Simulation summary

r2SCAN+SOC run on InBiS2 (P-6m2), at 3 GPa finished: mean carrier speed at the Fermi energy = 4.002 10⁵ m/s
PBE run on MoN2Ti (R-3m, No. 166) finished: mean density of states in a window of roughly ±0.2 eV centred on EF = 0.556 states/eV per atom, mean carrier speed at the Fermi energy = 5.301 10⁵ m/s
PBE+D3(BJ) run on AsSbSe2Te (P2/m, No. 10) finished: density ρ = 6.198 g cm⁻³, average nearest-neighbor distance = 2.756 Å, unit-cell edge length a = 6.929 Å, unit-cell parameter b = 3.981 Å, c-axis length = 9.644 Å, lattice parameter β (conventional cell) = 103.8 °
MACE-MPA-0 (machine-learned potential) run on CoCuGe2Mn2 (P-6m2, No. 187) finished: softest optical mode frequency at q = 0 (negative if unstable) = 33.18 cm^-1